CsScO₄C [P6̄2m] by HSE06 -> calculated band-gap energy 5.2 eV
Cu₂B₂Se₃S [C2] by r²SCAN -> K0 103 GPa
Sc₄SbTeBr₄ [P2/m] by r²SCAN -> density 4.48 g/cm3, E_compound − E_competing phases 48 meV/atom, cohesive energy 4.15 eV/atom, electronic DOS g(EF) 0.54 per eV per atom
PrNdTe2 [P63mc] by r²SCAN+rVV10 -> shear modulus 28 GPa, modulus of elasticity 74 GPa